Computed values

Task: estimate the optB88-vdW//rev-vdW-DF2 result for atomic Sc adsorbed on Al/Sc-terminated Al3Sc(111) precovered with 13.8 Al per nm² (1.16 nm² cell) (remark: the same calculation in rev-vdW-DF2 missed its lab check on clean surfaces).
Answer: formation energy against Sc(s) 0.68 eV and change in adsorption energy relative to the clean surface (positive = weaker binding) 0.23 eV

Q: What does transition-state theory on rev-vdW-DF2//r²SCAN+rVV10 give for the reaction [C2H3O2]* + HfCl4 → Cl* + [C2H3O2]HfCl3* at a full inhibitor layer of acetic acid (bound by AcOH + OH* → C2H3O2* + H2O; 3.9 per nm²), less one molecule per cell, on amorphous Ta2O5 with 4.7 OH per nm² (1.27 nm² cell, gas at 10 Pa) (remark: not checked against measurements; from a constrained structure, not a true saddle; one patch of a glass that a learned potential made; the slab has a lower form; with estimated vibrations)?
A: The decadic logarithm of the rate coefficient in s⁻¹ for reaction out of the adsorbed state at 250 °C is 10.7.

Q: What does HSE06 on r²SCAN geometries give for an In atom (bonded to 5 O at 2.07 to 2.30 Å) in amorphous mixed oxide of indium, gallium and zinc in the atomic proportions 2:1:1 (defect-free, quenched sample 3) (remark: such values missed their lab check, which had only other elements; a learned potential made the glass)?
A: The ¹¹⁵In quadrupole coupling C_Q (eQV_zz/h) is -209 MHz.

Q: What does r2SCAN give for an O atom (bonded to 1 In, 1 Ga and 2 Zn; 2.94 Å from the defect) at interstitial H (charge +1; as a hydroxyl; nearest metals Zn at 2.5 Å, Zn at 2.5 Å, In at 2.8 Å, Zn at 3.4 Å and In at 3.5 Å) in amorphous InGaZnO4 of low density (5.53 g/cm³) (remark: not checked against measurements; a learned potential made the glass; without the cell's charged background, about 0.2 eV higher per unit of positive charge; with the core hole its sign may differ)?
A: The ΔE_B(O 1s, initial state) with respect to the pristine-film O average is -0.08 eV and the change in the atom's initial-state O 1s binding energy on introducing the defect is 0.16 eV.

Q: What does DD-PBE0 + transition-state theory with r²SCAN prefactors give for O-site vacancy in the amorphous phase of In₂O₃ (mean over sites) (remark: a learned potential made the glass; not checked against measurements; only 4 of 28 sites gave a value; in r2SCAN it would probably ionise first at most sites; a larger cell would probably lower r2SCAN's barrier at most sites)?
A: The log10 of the vacancy hop rate (s⁻¹), lowest-barrier hop, charge state 0, 100 °C is -10.1, the log10 of the vacancy hop rate (s⁻¹), lowest-barrier hop, charge state 0, 250 °C is -3.4 and the log10 of the vacancy hop rate (s⁻¹), lowest-barrier hop, charge state 0, 400 °C is 0.3.

Task: estimate the HSE06 result for a Si atom (bonded to 3 O at 1.54 to 1.55 Å; 2.2 Å from the defect's centre; 3.4 Å into the amorphous SiO2 from the interface) at an O vacancy (charge +2; 3.3 Å into the amorphous SiO2 from the interface) in a stack of o-Hf₀.₅Zr₀.₅O₂(100)/a-SiO₂ heterostructure (remark: one small model of the interface; the alloy is an ordered stand-in).
Answer: ground-state Si partial charge from intrinsic atomic orbitals 1.94 e

Q: What does r²SCAN+rVV10 give for the reaction Hf-O + H2 → Hf-H + H-O of one molecule with one Hf-O bond in non-crystalline HfSiO₄ (at one 2.07 Å bond picked as typical, with the attacked Hf bonded to 6 O, and the leaving O to 1 Si and 2 Hf at angles of 100° and 141° to the bond) (remark: barely checked against measurements; a learned potential made the glass; probably about 0.2 eV too low, to judge by coupled cluster on molecules; the search is unsure in glasses with a metal; the attacked bond doesn't fully break)?
A: The E_TS (vs. free gas + empty glass) is 1.86 eV and the E_a (from the molecule's lowest state next to the bond) is 1.70 eV.

Task: estimate the PBE0-D3(BJ)//ωB97X-D3(BJ) result for the gas-phase ligand exchange Ru(Me-amd)2(CO)2 + Si2H6 → RuH(Me-amd)(CO)2 + CH3NC(CH3)N(CH3)SiH2SiH3 (Me-amd: N,N'-dimethylacetamidinate) (remark: not checked against measurements).
Answer: 298 K enthalpy of the transition structure for elementary step 1 of 2 on the singlet PES relative to infinitely separated reactants 57.2 kJ/mol

Task: estimate the r2SCAN result for a Zn atom (bonded to 4 O; 3.78 Å from the defect) at an O vacancy holding two H (charge 0; as two H on metals; the missing O was bonded to 2 In and 1 Zn; nearest metals In at 2.1 Å, In at 2.1 Å, Zn at 2.2 Å, In at 3.2 Å and Zn at 3.2 Å) in amorphous mixed oxide of indium, gallium and zinc in the atomic proportions 5:1:3 (remark: such values missed their lab check; a learned potential made the glass; the sign means little, as η is near 1).
Answer: nuclear quadrupole coupling constant C_Q of ⁶⁷Zn 14.4 MHz and electric field gradient asymmetry parameter 0.93

Q: What does r²SCAN+rVV10 give for a short-circuited metal-ferroelectric-metal capacitor of P4mm PbTiO₃(001) with RuO₂-terminated SrRuO₃(001) as the metal (25 cation planes thick, ending in PbO, cubic perovskite SrRuO3 strained to fit the film, abrupt single-domain model, planes counted from the interface that the polarization points away from) (remark: not checked against measurements)?
A: The average cation Bader charge in cation layer 19 is 1.43 e, the average cation Bader charge in cation layer 20 is 2.30 e, the average cation Bader charge in cation layer 21 is 1.43 e, the average cation Bader charge in cation layer 22 is 2.30 e, the average cation Bader charge in cation layer 23 is 1.43 e and the average cation Bader charge in cation layer 24 is 2.29 e.

Q: What does HSE06 (partly with r²SCAN force constants) + T-matrix and Boltzmann transport give for Cl on C's site in 3C-SiC (F-43m) (charge +3, no free-carrier scattering, 1e20 defects/cm³) (remark: the same calculation in r2SCAN missed its lab check on dopants that give free carriers; from a small supercell, whose images affect the defect strongly)?
A: The average phonon-defect scattering rate at 2 THz due to the mass difference only is 0.048 ns⁻¹, the average phonon-defect scattering rate at 3 THz due to the mass difference only is 0.27 ns⁻¹, the average phonon-defect scattering rate at 4 THz due to the mass difference only is 1.0 ns⁻¹, the average phonon-defect scattering rate at 6 THz due to the mass difference only is 8.7 ns⁻¹, the average phonon-defect scattering rate at 8 THz due to the mass difference only is 44 ns⁻¹ and the average phonon-defect scattering rate at 12 THz due to the mass difference only is 22 ns⁻¹.

Q: What does rev-vdW-DF2//r²SCAN+rVV10 give for the etch step (*O)3Si(OH) + HCl(g) → (*O)3SiCl + H2O(g) (HCl replacing OH) on hydroxylated low-cristobalite SiO₂(101) with 4.9 non-geminal silanols per nm² (1.63 nm² cell) (remark: r2SCAN+rVV10 missed its lab check on barriers)?
A: The activation energy E_a, referenced to the adsorbed state is 1.07 eV, the TS energy relative to separated reactants is 0.67 eV, the E_a,rev (from the adsorbed products) is 0.71 eV and the overall energy barrier, desorption included (largest energy rise from any state to any later state) is 1.07 eV.

Task: estimate the ωB97M-V/SMD//B3LYP-D4 with 12 explicit outer waters plus a DLPNO-CCSD(T) correction found without them result for the conversion of aqueous [HfCl(OH)(H₂O)₆]²⁺ to [HfCl(OH)₂(H₂O)₄]⁺ and H⁺ accompanied by loss of one H₂O (remark: the same calculation in ωB97M-V/SMD missed its lab check; the method's mean absolute error on like measurements is 1.9 log units).
Answer: negative base-10 logarithm of the acid dissociation constant at 25 °C 0.3

Task: estimate the HSE06 on r²SCAN geometries result for a Ga atom (bonded to 6 O at 1.86 to 2.24 Å) in amorphous In-Ga oxide (In:Ga = 1:2) (defect-free, quenched sample 1) (remark: such values missed their lab check; a learned potential made the glass).
Answer: ⁷¹Ga quadrupole coupling C_Q (eQV_zz/h) -27.6 MHz

Q: What does ωB97X-D3(BJ) give for gaseous CH2SiMe3⁻ (singlet, anion of: trimethylsilylmethyl radical)?
A: The shortest silicon–carbon bond length is 1.773 angstrom, the longest Si–C bond distance is 1.929 angstrom, the shortest carbon–hydrogen bond length is 1.101 angstrom and the longest C–H bond distance is 1.107 angstrom.

Q: What does detailed balance with unit sticking on r²SCAN+rVV10//rev-vdW-DF2 give for Al/Rh-terminated RhAl(110) with adsorbed CH₃CCC(CH₃)O (remark: the same calculation in rev-vdW-DF2 missed its lab check on binding energies)?
A: The log10 of the desorption rate constant in s⁻¹ at 200 °C is -12.2, the log10 of the desorption rate constant in s⁻¹ at 300 °C is -6.7 and the log10 of the desorption rate constant in s⁻¹ at 400 °C is -2.8.

Q: What does r²SCAN+rVV10 give for a 4-atom Ni cluster on Rh(111) (lowest form found, unreacted with the surface) (remark: this method missed its lab check; the slab's magnetism may be an artefact)?
A: The energy per atom to break the cluster up completely into isolated adatoms on the surface is 0.38 eV, the energy cost of splitting off one atom as an isolated adatom is 0.46 eV, the excess energy per atom relative to the bulk metal is 0.70 eV, the cohesive energy per atom of the adsorbed cluster, including its bonding to the surface, vs. free atoms (positive = bound) is 4.15 eV and the reaction energy for dissociation into adsorbed fragments of 2 and 2 atoms is 0.95 eV.

Task: estimate the PBEsol result for Mg4/W(110) (lowest form found, unreacted with the surface) (remark: the same calculation in r2SCAN+rVV10 missed its lab check; the program warned about an electronic state).
Answer: energy cost of splitting off one atom as an isolated adatom 0.11 eV

Task: estimate the a collision-limit estimate on r²SCAN-D4//PBE0-D3(BJ) result for the gas-phase reaction Cu(nacnac)(py) → Cu(nacnac) + pyridine (nacnac: N,N'-dimethyl-2,4-pentanediiminato, py: pyridine) (remark: not checked against measurements).
Answer: log10 of an upper bound on the high-pressure rate constant in s⁻¹ at 200 °C 5.4, log10 of an upper bound on the high-pressure rate constant in s⁻¹ at 300 °C 7.7 and log10 of an upper bound on the high-pressure rate constant in s⁻¹ at 400 °C 9.3

Task: estimate the r²SCAN-D4/SMD//B3LYP-D4 with no outer waters result for the aqueous conversion of [Zr(C3H3O4)(OH)(H2O)5]²⁺ (dodecahedral, singlet, ligand bound by 2 carboxyl O, protonated at carboxyl O) to [Zr(C3H3O4)(OH)(H2O)4]²⁺ (pentagonal bipyramidal, singlet, ligand bound by 2 carboxyl O, protonated at carboxyl O) (balanced by liquid water; ligand, in any protonation state: malonate) (remark: not checked against measurements).
Answer: standard-state Gibbs free energy change (25 °C) -2.1 kJ/mol

Task: estimate the ωB97M-V//ωB97X-D3(BJ) result for dissociative electron attachment to gas-phase IrCl₂(OH) forming OH⁻ and IrCl₂ (remark: not checked against measurements; a ground state's spin is unsure).
Answer: 0 K thermochemical limit for the reaction 0.77 eV

Q: What does B3LYP-D4/C-PCM give for the second intermediate in the aqueous cleavage of the Si-H bond of Si(AsH2)(SiH3)(OH)-H (a cluster model of silicon with arsenic) by OH⁻ (3 further explicit waters, etchant at 1 mol/L, associative path; at this point: with the bond broken and a new group on the center)?
A: The Si–H distance to the leaving group is 3.406 angstrom.

Q: What does r²SCAN+rVV10 on rescaled rev-vdW-DF2 geometries give for subsurface interstitial O under the ferromagnetic Ni(111) surface (2.1 O atoms/nm², most stable site up to 2.15 Å deep) (remark: the same calculation in rev-vdW-DF2 missed its lab check on pure metals)?
A: The oxygen absorption energy from H₂O gas with release of H₂ gas (positive = endothermic) is 2.43 eV and the E − E(O on surface) is 2.55 eV.

Q: What does scalar-relativistic PBE0 give for an isolated Ag⁰–La⁰ atom pair (lowest electronic state found, relative to the separate atoms) (remark: not checked against measurements)?
A: The V(r = 2.4 Å) is -0.801 eV.